Task: estimate the r²SCAN result for In2Al3GaSb2As4 [C2].
Answer: reciprocal of the direction-averaged inverse hole effective mass 0.144 m0 and formation energy referenced to the Imm2 phases of InAl2SbAs2 and InGa2SbAs2 8.152 meV/atom

Q: What does PBEsol give for Zn2Sn2AsP3 [C2]?
A: The reciprocal of the direction-averaged inverse hole effective mass is 0.143 m0, the highest phonon frequency at q = 0 for the cell used in the calculation is 339.4 cm-1 and the formation energy referenced to the I-42d phases of ZnSnAs2 and ZnSnP2 is 2.387 meV/atom.

Q: What does mBJ give for rhombohedral La1 Lu1 O6 Sc1 Y1 [R3]?
A: The reciprocal of the direction-averaged inverse hole effective mass is 1.742 m0.

Task: estimate the rev-vdW-DF2 result for a sheet of ZrNCl [R-3m] (1 layer).
Answer: reciprocal of the direction-averaged inverse hole effective mass 3.026 m0

Task: estimate the PBEsol result for monoclinic Ge1 Na4 O2 S4 Si1 [Cm].
Answer: reciprocal of the direction-averaged inverse hole effective mass 1.797 m0

Q: What does r²SCAN give for VCoSi [F-43m] (remark: doubtful)?
A: The reciprocal of the direction-averaged inverse hole effective mass is 0.726 m0.

Task: estimate the LDA result for monoclinic Al2 As3 Ga4 P3 [Cm].
Answer: reciprocal of the direction-averaged inverse hole effective mass 0.192 m0

Q: What does LAK give for orthorhombic Hf6 O16 Sn1 Zr1 [Amm2]?
A: The reciprocal of the direction-averaged inverse hole effective mass is 1.528 m0.

Q: What does r2SCAN+rVV10 give for a 2D form of orthorhombic ordered W0.5Mo0.5S2 [Pmmn] (number of layers: 1) (remark: doubtful)?
A: The reciprocal of the direction-averaged inverse hole effective mass is 2.777 m0.

Q: What does LDA give for rhombohedral Br6 Sn1 Zn1 [R3] (remark: doubtful)?
A: The reciprocal of the direction-averaged inverse hole effective mass is 1.132 m0.

Task: estimate the PBE+D3(BJ) result for Na3LiS4 [P-6m2].
Answer: reciprocal of the direction-averaged inverse hole effective mass 0.856 m0

Q: What does r²SCAN give for monoclinic Bi1 Ge2 S5 Sb1 [Cm]?
A: The reciprocal of the direction-averaged inverse hole effective mass is 0.899 m0.

Task: estimate the r2SCAN+rVV10 result for Sn2AsBr [Pmn21].
Answer: reciprocal of the direction-averaged inverse hole effective mass 0.281 m0

Q: What does r2SCAN+D3(BJ) give for a 2D form of monoclinic ordered SnS1.5Se0.5 [Cm] (2 monolayers)?
A: The reciprocal of the direction-averaged inverse hole effective mass is 0.472 m0.

Q: What does PBEsol give for monoclinic Nb4 O15 Ta2 [Cm]?
A: The reciprocal of the direction-averaged inverse hole effective mass is 2.019 m0 and the formation energy referenced to the Cm phases of Ta2O5 and Nb2O5 is -3.791 meV/atom.

Task: estimate the LDA result for a 2D form of trigonal Ge1 H1 [P-3m1] (2 monolayers).
Answer: reciprocal of the direction-averaged inverse hole effective mass 0.089 m0

Q: What does PBEsol give for In2Al3As2P3 [Cm]?
A: The reciprocal of the direction-averaged inverse hole effective mass is 0.381 m0 and the formation energy referenced to the Imm2 phases of In2Al3P5 and In2Al3As5 is 2.975 meV/atom.

Task: estimate the PBEsol result for monoclinic Al3 In1 N10 Sc6 [Pm].
Answer: reciprocal of the direction-averaged inverse hole effective mass 0.676 m0 and formation energy referenced to the R-3m phases of Sc3In2N5 and Sc3Al2N5 27.04 meV/atom

Q: What does PBE give for monoclinic Al1 Ga2 In1 O8 Zn2 [Cm] (remark: doubtful)?
A: The reciprocal of the direction-averaged inverse hole effective mass is 1.388 m0.

Q: What does r²SCAN give for triclinic Li4 O8 S1 Se1 [P-1] (remark: doubtful)?
A: The reciprocal of the direction-averaged inverse hole effective mass is 8.618 m0.

Q: What does r²SCAN give for tetragonal Hf1 O8 Ti2 Zr1 [I-4]?
A: The reciprocal of the direction-averaged inverse hole effective mass is 1.755 m0.

Task: estimate the LDA result for orthorhombic Al1 As2 Ga1 In4 P4 [C222].
Answer: reciprocal of the direction-averaged inverse hole effective mass 0.118 m0, Voigt–Reuss–Hill shear modulus 35.81 GPa, modulus of elasticity (Hill average) 92.17 GPa and highest phonon frequency at q = 0 for the cell used in the calculation 390.1 cm-1

Task: estimate the PBEsol result for Cs4Na3LiSi2O8 [P1] (remark: doubtful).
Answer: reciprocal of the direction-averaged inverse hole effective mass 5.438 m0

Q: What does r²SCAN give for tetragonal O4 S1 Se3 Th4 [I4mm]?
A: The reciprocal of the direction-averaged inverse hole effective mass is 0.387 m0, the highest phonon frequency at q = 0 for the cell used in the calculation is 496.1 cm-1 and the formation energy referenced to the P4/nmm phases of ThOSe and ThOS is 7.220 meV/atom.